{"compound": "Ta₂Nb₃W intermetallic", "space_group": "Cmmm", "method": "r2SCAN", "shear modulus μ [GPa]": 47.6, "elastic modulus (E) [GPa]": 132, "Poisson coefficient": 0.39, "D_calc [g/cm³]": 13, "modulus of hydrostatic compression [GPa]": 203, "universal elastic anisotropy index": 0.34}